Ga3InO6 (space group R3)
functional: r2SCAN
ρ: 6.71 g/cm³
formation energy ΔE_cp relative to the most competing phases: 41 meV/atom
crystal binding energy relative to isolated atoms: 4.75 eV/atom

Au2ScCa (space group Fm-3m)
functional: PBEsol
ρ: 9.70 g/cm³
N(E_F): 0.69 per eV per atom

pyrochlore AgSbO3
functional: r2SCAN
ρ: 6.78 g/cm³
formation energy ΔE_cp relative to the most competing phases: -54 meV/atom
crystal binding energy relative to isolated atoms: 3.94 eV/atom

Sr2RuC18H18Br6 (space group P-3)
functional: r2SCAN+rVV10
ρ: 3.03 g/cm³
formation energy ΔE_cp relative to the most competing phases: 68 meV/atom
crystal binding energy relative to isolated atoms: 4.86 eV/atom

CoBe4CuO6 (space group R3m)
functional: r2SCAN+U
ρ: 4.51 g/cm³
formation energy ΔE_cp relative to the most competing phases: 15 meV/atom

SnCrCuS3 (space group Pnma)
functional: r2SCAN+rVV10
ρ: 4.90 g/cm³
formation energy ΔE_cp relative to the most competing phases: 86 meV/atom
crystal binding energy relative to isolated atoms: 4.05 eV/atom

ZrGe (space group Cmcm)
functional: r2SCAN
ρ: 7.25 g/cm³
formation energy ΔE_cp relative to the most competing phases: 12 meV/atom
crystal binding energy relative to isolated atoms: 5.65 eV/atom
N(E_F): 0.29 per eV per atom

Sn7Ti3O20 (space group Cmmm)
functional: r2SCAN
ρ: 6.18 g/cm³
formation energy ΔE_cp relative to the most competing phases: 30 meV/atom
crystal binding energy relative to isolated atoms: 5.37 eV/atom

NaSiB6 (space group Cmcm)
functional: r2SCAN+rVV10
ρ: 2.56 g/cm³
formation energy ΔE_cp relative to the most competing phases: 65 meV/atom
crystal binding energy relative to isolated atoms: 5.51 eV/atom

Ga3B19N16 (space group P-3m1)
functional: r2SCAN
ρ: 2.75 g/cm³
formation energy ΔE_cp relative to the most competing phases: 67 meV/atom
crystal binding energy relative to isolated atoms: 6.43 eV/atom
N(E_F): 0.03 per eV per atom

Ba5C24F8 (space group P-3)
functional: r2SCAN
ρ: 3.87 g/cm³
formation energy ΔE_cp relative to the most competing phases: 25 meV/atom
crystal binding energy relative to isolated atoms: 6.76 eV/atom
N(E_F): 0.14 per eV per atom

CsBaBi2O6 (space group Fm-3m)
functional: r2SCAN+rVV10
ρ: 8.14 g/cm³
formation energy ΔE_cp relative to the most competing phases: 7 meV/atom
crystal binding energy relative to isolated atoms: 4.20 eV/atom
N(E_F): 0.07 per eV per atom